rutile titanium dioxide (space group P4_2/mnm), Ti-site Re, charge 0, spin 3/2, about D2h symmetry, nucleus: Ti with 6 O at 1.93 to 1.99 Å, 3.58 Å from the atom with the most spin, mean of 4 alike by PBEsol on HSE06 geometries (remark: hardly checked against measurements for such a metal; much of the isotropic part may be the PAW potential's error; the orbital term is left out, and may be large) → isotropic hyperfine parameter a for ⁴⁷Ti 0.02 MHz